{"compound": "alpha-quartz silicon(IV) oxide", "space_group": "P3_221, trigonal", "system": "Zr(Si)-C(Si), lowest-energy configuration for each charge state", "method": "HSE06 hybrid DFT", "remark": "not checked against measurements", "transition level above valence band (+1/0) [eV]": 1.34, "pressure coefficient of the transition level's height above the valence band (+1/0) [meV/GPa]": -153, "pressure coefficient of the transition level's depth below the conduction band (+1/0) [meV/GPa]": 258}
{"compound": "c-elemental silicon", "system": "Sb(Si)-Bi(Si), μ_tot(q = +2) = 0 μB, μ_tot(q = +1) = 1 μB", "method": "DD-r2SCAN", "remark": "the pair isn't bound at some charges", "transition level above valence band (+2/+1) [eV]": 0.73, "transition level below conduction band (+2/+1) [eV]": 0.42}
{"compound": "an adatom of vanadium on free-standing monolayer 2H-MoS2", "method": "r2SCAN+rVV10 + SOC", "remark": "such values missed their lab check", "transition level above valence band (+2/+1) [eV]": -0.27, "transition level below conduction band (+2/+1) [eV]": 2.00, "transition level relative to the vacuum level (+2/+1) [eV]": -6.40, "transition level above valence band (+1/0) [eV]": 0.87, "transition level below conduction band (+1/0) [eV]": 0.86, "transition level relative to the vacuum level (+1/0) [eV]": -5.26}
{"compound": "wurtzite ZnO", "space_group": "P63mc", "system": "Pt on Zn's site, net spin 1 μB at charge +1 and 0 μB at charge 0", "method": "HISS", "remark": "the spin is unsure; this method missed its lab check", "transition level above valence band (+1/0) [eV]": 2.31, "transition level below conduction band (+1/0) [eV]": 1.15}
{"compound": "interstitial Ir in amorphous Si4O5N2", "system": "energetically preferred site of each cell, arithmetic mean over cells", "method": "r2SCAN meta-GGA", "remark": "not checked against measurements; a learned potential made the glass; inside a band", "transition level above valence band (+3/+2) [eV]": -0.75, "transition level above valence band (+2/+1) [eV]": -0.03}
{"compound": "baddeleyite (zirconium(IV) oxide)", "system": "Ga(Zr)", "method": "HSE06 hybrid DFT", "remark": "a charge may not be stable; the host's gap may be too narrow; not checked against measurements", "transition level above valence band (-1/-3) [eV]": 5.27, "transition level below conduction band (-1/-3) [eV]": 0.01}
{"compound": "Si2CN4", "space_group": "Aea2", "system": "interstitial Pd", "method": "r2SCAN with HSE06 band edges", "remark": "a lower state may be missing; less sure for a partly filled d or f shell; the host's gap may be too narrow", "transition level above valence band (+1/0) [eV]": 2.30, "transition level below conduction band (+1/0) [eV]": 3.48}
{"compound": "zinc-blende gallium monoarsenide", "space_group": "F-43m, cubic", "system": "H(i)-Ga(As), μ_tot(q = +1) = 0 μB, μ_tot(q = 0) = 1 μB", "method": "HISS", "remark": "the spin is unsure; this method missed its lab check", "transition level above valence band (+1/0) [eV]": 0.34, "transition level below conduction band (+1/0) [eV]": 1.38}
{"compound": "Al4Sb3As", "space_group": "P-43m", "system": "interstitial W, an ordered alloy", "method": "G0W0@r2SCAN + r2SCAN+rVV10 relaxation energies", "remark": "a lower state may be missing; spin-orbit coupling matters here, and is left out; less sure for a partly filled d or f shell; not converged with the cell's size; not checked against measurements", "transition level above valence band (+1/0) [eV]": 0.85}
{"compound": "Al adatom on free-standing monolayer GaTe", "method": "r2SCAN+rVV10 + SOC", "remark": "the same atoms are lower as another defect; such values missed their lab check", "transition level above valence band (+1/0) [eV]": 1.20, "transition level below conduction band (+1/0) [eV]": 0.51, "transition level relative to the vacuum level (+1/0) [eV]": -4.21}
{"compound": "4H-SiC", "space_group": "P63mc", "system": "B on C's site next to interstitial H, on the quasi-cubic site of C, net spin 1 μB at charge -1 and 0 μB at charge -2", "method": "HISS", "remark": "one charge is never the lowest (negative U); the pair isn't bound at some charges; this method missed its lab check", "transition level above valence band (-1/-2) [eV]": 2.56, "transition level below conduction band (-1/-2) [eV]": 1.12}
{"compound": "rhombohedral perovskite lanthanum aluminium oxide", "system": "Ca(Al)", "method": "HSE06 hybrid DFT", "remark": "r2SCAN misplaces the host's 4f levels; a charge may not be stable; the carriers may be the host's own; the host's gap may be too narrow; not checked against measurements", "transition level above valence band (+1/0) [eV]": 0.49, "transition level below conduction band (+1/0) [eV]": 4.98}
{"compound": "ordered Mg0.75Cd0.25Te", "space_group": "P-43m, cubic", "system": "Ru(Cd), alloy with an ordered atomic arrangement", "method": "HSE06 hybrid DFT", "remark": "spin-orbit coupling matters here, and is left out; less sure for a partly filled d or f shell; the host's gap may be too narrow", "transition level above valence band (+1/0) [eV]": 0.59, "transition level below conduction band (+1/0) [eV]": 2.16, "transition level above valence band (0/-1) [eV]": 1.74, "transition level below conduction band (0/-1) [eV]": 1.02}
{"compound": "zinc-blende ZnS", "system": "Fe(i)", "method": "HSE06 hybrid DFT", "remark": "a lower state may be missing; less sure for a partly filled d or f shell; the host's gap may be too narrow; this method missed its lab check", "transition level above valence band (+2/+1) [eV]": 1.48, "transition level below conduction band (+2/+1) [eV]": 1.90, "transition level above valence band (+1/0) [eV]": 3.26, "transition level below conduction band (+1/0) [eV]": 0.11}
{"compound": "baddeleyite-type hafnium(IV) oxide", "system": "S(O)-Al(Hf), lowest-energy configuration for each charge state", "method": "HSE06 hybrid DFT", "remark": "its two charges lie on unlike sites or axes; not checked against measurements", "transition level above valence band (+3/-1) [eV]": 2.39, "pressure coefficient of the transition level's height above the valence band (+3/-1) [meV/GPa]": 12, "pressure coefficient of the transition level's depth below the conduction band (+3/-1) [meV/GPa]": -12}
{"compound": "HfZrO4", "space_group": "P-1", "system": "Mn on Hf's site, an ordered alloy", "method": "HSE06 hybrid DFT", "remark": "less sure for a partly filled d or f shell; the carriers may be the host's own; a charge may not be stable; the host's gap may be too narrow; this method missed its lab check", "transition level above valence band (+3/0) [eV]": 0.64, "transition level below conduction band (+3/0) [eV]": 4.81}
{"compound": "P_O point defect in suspended monolayer BiOCl", "method": "dielectric-dependent range-separated hybrid r2SCAN", "remark": "such values missed their lab check", "transition level above valence band (+2/+1) [eV]": 2.75, "transition level below conduction band (+2/+1) [eV]": 2.18, "transition level relative to the vacuum level (+2/+1) [eV]": -6.06, "transition level above valence band (-1/-2) [eV]": 4.63, "transition level below conduction band (-1/-2) [eV]": 0.30, "transition level relative to the vacuum level (-1/-2) [eV]": -4.18}
{"compound": "InAl3P4", "space_group": "P-43m", "system": "interstitial Mo, an ordered alloy", "method": "r2SCAN with HSE06 band edges", "remark": "a lower state may be missing; less sure for a partly filled d or f shell; a charge may not be stable; an unsure finite-size correction; the host's gap may be too narrow", "transition level above valence band (+3/+2) [eV]": 0.13, "transition level below conduction band (+3/+2) [eV]": 2.27}
{"compound": "an extra Zn atom in amorphous GeO2", "system": "mean over cells' lowest sites", "method": "DD-PBE0 on r2SCAN geometries", "remark": "not checked against measurements; a learned potential made the glass", "transition level above valence band (+2/0) [eV]": 4.63}
{"compound": "stibnite (diantimony trisulfide)", "system": "I(S), Wyckoff 4c, CN = 3 (Sb), d_avg = 2.63 Å", "method": "DD-RSH-CAM", "remark": "this method missed its lab check", "transition level above valence band (+1/-1) [eV]": 1.40, "transition level below conduction band (+1/-1) [eV]": 0.41}
{"compound": "hexagonal lanthanum sesquioxide", "space_group": "P-3m1, trigonal", "system": "N(O), net magnetization 0 μB (q = +1), 1 μB (q = 0), metastable geometry for q = +1", "method": "HISS", "remark": "one charge is never the lowest (negative U); a lower electronic state was found; the host itself traps this carrier about as well; this method missed its lab check", "transition level above valence band (+1/0) [eV]": 0.52, "transition level below conduction band (+1/0) [eV]": 5.37}
{"compound": "ordered GeSe0.25S0.75", "space_group": "P-1, triclinic", "system": "P(S), atomically ordered alloy, substitution at the 2i Wyckoff site, 3 neighbouring Ge atoms, average site–Ge distance 2.44 Å", "method": "HSE06 hybrid DFT", "remark": "may be too deep; a charge may not be stable; not checked against measurements", "transition level above valence band (0/-1) [eV]": 0.17, "transition level below conduction band (0/-1) [eV]": 1.47}
{"compound": "ordered In0.125Al0.875N", "space_group": "Cm, monoclinic", "system": "Li(Al), ordered alloy, Wyckoff position 2a, coordinated by 4 N at an average distance of 1.91 Å", "method": "HSE06 hybrid DFT", "remark": "a charge may not be stable; the host's gap may be too narrow", "transition level above valence band (+4/+3) [eV]": 0.12, "transition level below conduction band (+4/+3) [eV]": 4.42, "transition level above valence band (+3/+2) [eV]": 0.28, "transition level below conduction band (+3/+2) [eV]": 4.26, "transition level above valence band (+2/0) [eV]": 0.29, "transition level below conduction band (+2/0) [eV]": 4.25}
{"compound": "H adatom on free-standing monolayer WSi2N4", "method": "r2SCAN+rVV10", "remark": "such values missed their lab check", "transition level above valence band (+1/-1) [eV]": 0.79, "transition level below conduction band (+1/-1) [eV]": 1.45, "transition level relative to the vacuum level (+1/-1) [eV]": -4.43}
{"compound": "extra Co atom at an interstitial site inside free-standing monolayer InSe", "method": "r2SCAN+rVV10 + SOC", "remark": "such values missed their lab check", "transition level above valence band (+2/+1) [eV]": -0.80, "transition level below conduction band (+2/+1) [eV]": 2.85, "transition level relative to the vacuum level (+2/+1) [eV]": -7.04, "transition level above valence band (+1/0) [eV]": 0.96, "transition level below conduction band (+1/0) [eV]": 1.09, "transition level relative to the vacuum level (+1/0) [eV]": -5.28}
{"compound": "InAlP2", "space_group": "P-4m2", "system": "H on P's site", "method": "G0W0@r2SCAN + r2SCAN relaxation energies", "remark": "not converged with the cell's size; not checked against measurements", "transition level above valence band (+2/0) [eV]": 0.81, "transition level above valence band (0/-1) [eV]": 1.89}
{"compound": "Pt adatom defect on a suspended 1T-PtS2 monolayer", "method": "dielectric-dependent range-separated hybrid r2SCAN", "remark": "such values missed their lab check", "transition level above valence band (+1/0) [eV]": 0.83, "transition level below conduction band (+1/0) [eV]": 2.33, "transition level relative to the vacuum level (+1/0) [eV]": -6.44, "transition level above valence band (0/-1) [eV]": 2.69, "transition level below conduction band (0/-1) [eV]": 0.47, "transition level relative to the vacuum level (0/-1) [eV]": -4.57}
{"compound": "CuAu-ordered Ga0.5Al0.5As", "space_group": "P-4m2, tetragonal", "system": "Ni(Ga), alloy with an ordered atomic arrangement", "method": "r2SCAN with HSE06 band edges", "remark": "less sure for a partly filled d or f shell; this method missed its lab check", "transition level above valence band (0/-1) [eV]": 0.67, "transition level below conduction band (0/-1) [eV]": 1.18}
{"compound": "bixbyite yttrium sesquioxide", "system": "Sb(Y), 6-coordinate Y site, mean Y–O bond length 2.28 Å, spin-only moments 1 μB (charge -1) and 0 μB (charge -2)", "method": "DD-r2SCAN", "remark": "one charge is never the lowest (negative U)", "transition level above valence band (-1/-2) [eV]": 4.94, "transition level below conduction band (-1/-2) [eV]": 1.87}
{"compound": "rutile germanium(IV) oxide", "system": "Au(i)", "method": "G0W0@r2SCAN + r2SCAN relaxation energies", "remark": "a lower state may be missing; spin-orbit coupling matters here, and is left out; less sure for a partly filled d or f shell; a charge may not be stable; an unsure finite-size correction; the host's gap may be too narrow; not converged with the cell's size; not checked against measurements", "transition level above valence band (+5/+4) [eV]": 0.12}
{"compound": "zinc-blende CdS", "space_group": "F-43m", "system": "interstitial Pd", "method": "DD-RSH-CAM", "remark": "a lower state may be missing; less sure for a partly filled d or f shell; this method missed its lab check", "transition level above valence band (+1/0) [eV]": 1.42, "transition level below conduction band (+1/0) [eV]": 1.26}
{"compound": "rhombohedral dibismuth tritelluride", "system": "Zn(i)", "method": "HSE06 + a hydrogenic model with r2SCAN's band mass", "remark": "a lower state may be missing; spin-orbit coupling matters here, and is left out; this method missed its lab check", "transition level above valence band (+2/+1) [eV]": 0.86, "transition level below conduction band (+2/+1) [eV]": 0.00, "transition level above valence band (+1/0) [eV]": 0.86, "transition level below conduction band (+1/0) [eV]": 0.00}